crystal  space group  system  functional  remark  result
Pd3Co2In2  C2/m  -  MVS  -  spin polarisation near the Fermi level -58.33 %; largest spin moment on one atom 1.946 μB
CoAl6  R-3m  spins alternating (11-20) planes  r²SCAN  -  density of states within about 0.4 eV of the Fermi level 0.453 states/eV per atom; largest spin moment on one atom 0.793 μB
AuFe2MoN  P4/mmm  -  GGA-PBEsol  -  density 11.41 g/cm³; mean distance to the nearest neighbour 2.120 Å; lattice constant a 3.892 Å; lattice constant c 4.020 Å; mean distance from the Mo site to its 2 nearest neighbours 2.010 Å
Bi5S4Si  I4/m  -  BLYP  -  computed band gap 0.00 eV
Ag5NO4Se  P4/nmm  -  MACE-MPA-0 (machine-learned potential)  -  volume 15.4 Å³/atom
V6C3O  R3  -  MS0  -  density of states within about 0.2 eV of the Fermi level 0.464 states/eV per atom
SrAu2S2  P-3m1  -  r²SCAN50  -  computed band gap 2.43 eV
ordered In0.5Al0.5Sb  R3m  -1% isotropic strain within the (0001) plane  r²SCAN  -  strain normal to the (0001) plane 0.546 %
HfO6Sc2Sr  P-6m2  -  PET-OMat-S (machine-learned potential)  without LO-TO splitting  highest zone-center phonon frequency 674 cm-1
CoGa5U  P4/mmm  uniaxial strain ∥ [001]: +3%, transverse dimensions constant  PET-OMat-S (machine-learned potential)  -  energy relative to the unstrained cell 7.749 meV/atom; uniaxial stress, positive in tension 4.523 GPa
NbPt2Se5Te  P3m1  -  LDA  -  density of states within about 0.2 eV of the Fermi level 0.395 states/eV per atom
InMn2Rh3  P4/mmm  +0.8% uniaxial strain along [001]  GGA-PBEsol  -  volume 14.3 Å³/atom